DFT results

compound & space group & system & method & remark & result \\
\hline
low-density amorphous InGaZnO$_{4}$ (4.75 g/cm³) & - & In atom (bonded to 5 O; 3.70 Å from the defect) at an O vacancy holding one H (charge -1; as H on metal; the missing O was bonded to 1 In, 1 Ga and 1 Zn; nearest metals In at 1.7 Å, Zn at 1.8 Å, Ga at 2.3 Å, In at 3.7 Å and In at 4.2 Å) & r2SCAN & not checked against measurements; a learned potential made the glass; metals trap two of the electrons, and in HSE06 such forms are almost never as stable as charge +1; without the cell's charged background, about 0.2 eV higher per unit of positive charge; with the core hole its sign may differ & In 1s XPS binding energy shift (initial-state approximation) referenced to the mean of all In sites in the defect-free film -0.11 eV; initial-state In 1s core-level shift (CLS) from the same atom's binding energy in the pristine structure 0.01 eV \\
Σ83 (735)[11-2] symmetric tilt grain boundary in rock-salt TiN & - & - & r2SCAN & not checked against measurements & interfacial energy of the grain boundary 2.541 J/m^2; interfacial excess volume per unit area 0.49 angstrom \\
molybdenum carbide (Mo$_{2}$C) & No. 60 & H at a vacancy trap on the Mo sublattice, H adjacent to 3 Mo and 1 C & r2SCAN & - & smallest ħω of the three localized H modes in a rigid host lattice 76 meV; second-lowest of the three local vibrational mode energies of H (host atoms fixed) 102 meV; energy of the highest of the three local vibrational modes of H in a frozen host lattice 190 meV \\
a-Ta$_{2}$O$_{5}$ with an OH site density of 4.7 sites/nm² & - & reaction O-H* + HfCpCl3 → O-Hf(C5H5)Cl2* + HCl (HfCpCl3 = trichloro(cyclopentadienyl)hafnium), A = 1.27 nm² per cell & HSE06-D3(BJ)//r2SCAN+rVV10 & r2SCAN+rVV10 missed its lab check on barriers; one patch of a glass that a learned potential made; other bonds change too; the slab has a lower form & E$_{TS}$ relative to the separated reactants -1.27 eV \\
gaseous RhF4 & - & name: rhodium tetrafluoride & r2SCAN-D4//ωB97X-D3(BJ) & not checked against measurements; a ground state's spin is unsure & IE_ad 12.30 eV \\
Si–N bond cleavage by F⁻ in the silicon nitride cluster model Si(NH$_{2}$)F$_{2}$-NH$_{2}$ in aqueous solution & - & 3 additional explicit water molecules, 1 M etchant, associative mechanism & ωB97M-V/C-PCM//B3LYP-D4 & this method missed its lab check & ΔG (separated reactants → TS4, Si–F bond forms, T = 25 °C) 31.5 kJ mol⁻¹; free energy of the adduct INT4 relative to the isolated reactants at 25 °C -15.3 kJ mol⁻¹; ΔG(TS5) vs. separated reactants (H transfer, 25 °C) -9.6 kJ mol⁻¹; Gibbs free energy at 25 °C of adduct intermediate Int5 referenced to the infinitely separated reactants -14.2 kJ mol⁻¹; Gibbs energy of the sixth transition state relative to the separated reactants (H transfer, 25 °C) 3.7 kJ/mol; Gibbs energy at 25 °C of the sixth reaction intermediate (adduct) minus that of the separated reactants 1.0 kJ mol⁻¹ \\
cyclo[C(CHCH$_{2}$)CHCHCHCH]_ads → cyclo[C(CHCH)CHCHCHCH]_ads + H_ads at the rhodium (111) surface & - & - & rev-vdW-DF2 & not checked against measurements & ΔE$_{rxn}$ (species adsorbed separately) 0.00 eV \\
B1 MgO & - & Zn interstitial defect & r2SCAN & - & Zn–O nearest-neighbour bond length for charge 0 1.99 angstrom \\
gas-phase reaction Ga(nPr)Cl2 → GaHCl2 + propene & - & - & CCSD(T)//PBE0-D3(BJ) & the same calculation in ωB97M-V missed its lab check & one-step activation enthalpy at 298 K 178.3 kJ mol⁻¹ \\
Ti(CH3C(CH3)O) adsorbed on Al-terminated γ-TiAl(110) & - & - & rev-vdW-DF2 & - & Ti–H bond length in the adsorbate 2.15 angstrom; Ti–O bond length in the adsorbate 2.01 angstrom; C–O bond length in the adsorbate 1.46 angstrom \\
thermal ALD of Mo3Si on Si-terminated Mo3Si(110) from MoOCl4, then SiH3Cl & - & doses: 10 Pa for 2 s then 100 Pa for 10 s, with 5 s purges & a mean-field microkinetic model on rev-vdW-DF2 (worse than guessing on published processes) & this model missed its lab check; some by-products' volatility is assumed; saturation is unsure, as dense layers rebuild the surface; by-products leave only because the model's crowding weakens their binding; self-limited growth, off the film's composition; the amount may depend on the film's assumed reach & net areal density of Mo atoms added per cycle at 300 °C 2.2 atoms/nm²; net areal density of Si atoms added per cycle at 300 °C 4.3 atoms/nm²; net areal density of Mo atoms added per cycle at 400 °C 2.2 atoms/nm²; net areal density of Si atoms added per cycle at 400 °C 4.4 atoms/nm² \\
added chlorine atom in amorphous Ru$_{50}$Ta$_{50}$ & - & ensemble average over cells, no zero-point contribution & r2SCAN & not checked against measurements; an unconverged hop may be higher; for H in metallic glasses such barriers are mostly above the measured ones; a learned potential made the glass & permeation activation energy E$_{P}$ per atom with respect to Cl$_{2}$ gas 2.94 eV \\
gaseous trimethoxy(phenyl)silane (SiPh(OMe)3) & - & Si atom (bonded to 3 O and C), isolated gas-phase molecule & HSE06 ΔSCF on r2SCAN+rVV10 geometries & - & Si 2p3/2 BE (vs. E$_{vac}$, one-point calibration to experiment) 107.17 eV; Si 2p3/2 binding energy shift relative to Si bonded to 4 H in gas-phase SiH$_{4}$ 0.07 eV \\
bare Ir(111) surface & - & Cl atom (in Cl2Si; bonded to Si, and to Ir of the surface) of reacted SiH2Cl2 (split into Cl2Si (on Ir) and 2 × H (on Ir)), adsorbed at an areal density of 0.98/nm² & r2SCAN ΔSCF on r2SCAN+rVV10 geometries & its lab check passed, but had no case like this; other products may be lower & Cl 2p3/2 core-level binding energy (CLBE, Fermi-level reference, aligned to one measured peak) 198.83 eV \\
subsurface interstitial N under the W(110) surface & - & the most weakly bound atom of an adsorbed layer of 5.3 N atoms/nm² (3 per cell), with the others left on the surface, most stable site up to 2.15 Å deep & BEEF-vdW on rescaled rev-vdW-DF2 geometries & the same calculation in rev-vdW-DF2 missed its lab check on pure metals & energy relative to the N adatom 2.03 eV \\
zincblende BAs & - & Mo interstitial defect & HSE06 & a lower state may be missing; less sure for a partly filled d or f shell; this method missed its lab check & (0/+) CTL above the VBM 0.53 eV; (0/+) CTL below the CBM 1.29 eV \\